## B2 RuTi in Pm-3m, cubic
LDA results
near-Fermi-level density of states (DOS, window half-width ≈ 0.4 eV): 0.309 states/eV per atom

## L11 CuNi, substitutional Li on the Ni site, 6.25% Li-doped
PW91 results
remark: doubtful
near-Fermi-level density of states (DOS, window half-width ≈ 0.4 eV): 0.842 states/eV per atom
spin polarisation near the Fermi level: -22.16 %
total spin magnetic moment of the cell: 2.982 μ_B
highest spin magnetic moment among all atomic sites: 0.244 μ_B

## platinum palladium silicide (Pt3PdSi4) in Pmc2_1, orthorhombic, substitutional Ga on the Pt site (site 1 of 3), 16.7% Ga-doped
PBEsol results
near-Fermi-level density of states (DOS, window half-width ≈ 0.4 eV): 0.317 states/eV per atom

## ordered Hf0.5Ti0.5C in R-3m, rhombohedral, substitutional N on the C site, 1 out of 14
PBE results
near-Fermi-level density of states (DOS, window half-width ≈ 0.4 eV): 0.165 states/eV per atom